First-principles data

AlZr4As(101) (P4/mcc), 8.4 Å thick film; PET-OMAD-S (machine-learned potential); surface energy 1.71 J/m2
ZrNiSi (Imm2); GGA-PBEsol; density of states within about 0.4 eV of the Fermi level 0.579 states/eV per atom